Simulation summary

According to r2SCAN meta-GGA, BaRu$_{4}$Si$_{4}$ (P4$_{2}$/n) has an interband ε2 (0.5 eV) of 9.5, an interband ε2 (0.75 eV) of 10, an interband ε2 (1 eV) of 18, an interband ε2 (1.25 eV) of 20, an interband ε2 (1.5 eV) of 16 and an interband ε2 (2 eV) of 17. At the r²SCAN+rVV10 level, Ba6NiPt2 (C2/m) shows a nearest neighbours (Ba–Ni) of 3.07 Å and a nearest neighbours (Ba–Pt) of 3.10 Å. At the r2SCAN meta-GGA level, Sc$_{4}$CuC$_{2}$Sb (P$\bar{6}$m2) shows a mean interband ε2 from 800 to 2500 nm of 21. At the r2SCAN meta-GGA level, BaPr2PtO5 (P4/mbm) (remark: 4f levels left out) shows a calculated least direct gap of 3.00 eV, a calculated band gap with spin-orbit coupling of 2.63 eV and a calculated least direct gap with spin-orbit coupling of 2.81 eV. According to r2SCAN meta-GGA, CrRu2 (C2/m) has a states at the Fermi level per eV per atom of its element (Cr 3d) of 0.74 and a states at the Fermi level per eV per atom of its element (Ru 4d) of 0.65. According to r2SCAN meta-GGA, YCu$_{4}$P$_{3}$ (P4/mmm) has a wavelength (dip in reflectance) of 610 nm and a reflectance (dip in reflectance) of 45 %. At the r2SCAN meta-GGA level, MgTi$_{4}$Zn$_{5}$ (P4/mmm) shows a permittivity at 633 nm (ε1) of -0.18 and a permittivity at 633 nm (ε2) of 20. According to r2SCAN meta-GGA, Sr$_{2}$AgSi$_{2}$ (C2/m) has a permittivity at 633 nm (ε1) of 5.4 and a permittivity at 633 nm (ε2) of 11.